Calculated properties

mBEEF gives Bi<sub>Hg</sub> in stannite-type HgCu<sub>2</sub>SiTe<sub>4</sub> (1 in 5) (remark: doubtful: it includes the strain energy of another functional's geometry) a substitution energy of 1.36 eV.
r2SCAN predicts that RuPt intermetallic in R-3m has a lattice constant a of 2.715 Å, a lattice constant c of 27.14 Å, a density of 17.03 g/cm³, a mean distance to the nearest neighbour of 2.641 Å and a shortest distance between two atoms of 2.566 Å.
HSE06 predicts that Ag<sub>Zr</sub> in CdI2-type zirconium ditelluride (1 in 9) (remark: doubtful: it includes the strain energy of another functional's geometry) has a substitution energy of 4.58 eV.
BLYP gives vanadium incorporated on the Al sublattice in elpasolite AlNaRb<sub>2</sub>F<sub>6</sub> in Fm-3m (1 in 4) (remark: doubtful: it includes the strain energy of another functional's geometry) a substitution energy of 2.47 eV.
r2SCAN gives a (010) slab of palladium bismuth arsenide (Pd<sub>4</sub>BiAs<sub>3</sub>) in Imm2 (6.0 Å film) a work function of 5.08 eV.
r2SCAN predicts that Cl<sub>S</sub> in Sc<sub>4</sub>SbS<sub>2</sub> in P2<sub>1</sub>/m (1 in 8) has a lattice constant a of 3.822 Å, a lattice constant b of 12.37 Å, a lattice constant c of 6.348 Å, a mean distance from the doped site to its 6 nearest neighbours of 2.641 Å and a change in volume per atom of 0.173 %.
r2SCAN predicts that Sc substituting for Lu in LuCuIn in P31m (1 in 9) has a substitution energy of 0.10 eV.
r2SCAN gives Al<sub>2</sub>Rh<sub>2</sub>FeMnTi<sub>2</sub> in P-4m2 a density of states within about 0.4 eV of the Fermi level of 0.442 states/eV per atom, a spin polarisation near the Fermi level of -78.11 % and a largest spin moment on one atom of 1.541 μB.
BEEF-vdW gives neutral Al<sub>Ta</sub> (site 3 of 3) in tantalum chromium aluminum carbide (Ta<sub>3</sub>CrAl<sub>2</sub>C<sub>2</sub>) in P3m1 (32-atom cell) a density of states within about 0.4 eV of the Fermi level of 0.459 states/eV per atom.
HSE06+D3(BJ) predicts that neutral V<sub>S</sub> (site 6 of 8) in tantalum tungsten molybdenum sulfide (TaW<sub>2</sub>MoS<sub>8</sub>) in P1 (24-atom cell, from the pure elements) (remark: doubtful: it includes the strain energy of another functional's geometry) has a formation energy of 3.51 eV.
r2SCAN gives Ga<sub>Ge</sub> (site 2 of 4) in lanthanum nickel copper germanide (La<sub>2</sub>NiCuGe<sub>4</sub>) in C2 (1 in 16) a substitution energy of 0.14 eV.
r2SCAN predicts that neutral V<sub>Sr</sub> in strontium indium tantalum oxide (Sr<sub>2</sub>InTaO<sub>6</sub>) in C2/m (30-atom cell) has a net spin moment of the cell of 2 μB and a largest spin moment on one atom of 0.361 μB.
HISS gives the (100) ordered BeSn<sub>0.5</sub>Si<sub>0.5</sub>P<sub>2</sub> surface in I-4 (13.1 Å film) a theoretical smallest direct gap of 0.552 eV.
r2SCAN gives gold indium bismuth antimonide (Au<sub>3</sub>In<sub>3</sub>BiSb<sub>2</sub>) in P3m1 (remark: doubtful: it includes the strain energy of another functional's geometry) a formation energy of -0.09 eV per atom.
HSE06 predicts that Ta<sub>4</sub>Nb<sub>3</sub> intermetallic in P6/mmm has a volume of 18.4 Å³ per atom.
r2SCAN-L predicts that neutral Mg<sub>Ni</sub> in MgNi<sub>2</sub>In intermetallic in P4/mmm (32-atom cell, from the pure elements) (remark: doubtful: it includes the strain energy of another functional's geometry) has a formation energy of 0.74 eV.